Calculated properties

TiN(111), with a full layer of NH in the places of the next N versus amorphous HfO2 with 6.7 OH per nm², initial uptake of MoO2Cl2 after the inhibitor butanethiol (100 Pa; a full layer wherever it stays), precursor at 10 Pa / transition-state theory on optB88-vdW//r²SCAN+rVV10 (no better than guessing on published processes) (remark: r2SCAN+rVV10 missed its lab check on sticking probabilities; first steps on ideal surfaces, not a film's selectivity; one patch of a glass that a learned potential made; the limits are for a further step that takes 1 s or no time; this approach missed its lab check on selectivity) / lower limit of log10 of the uptake rate on NH-covered TiN over that on HfO2 (250 °C) -6.2 / upper limit of log10 of the uptake rate on NH-covered TiN over that on HfO2 (250 °C) 0.9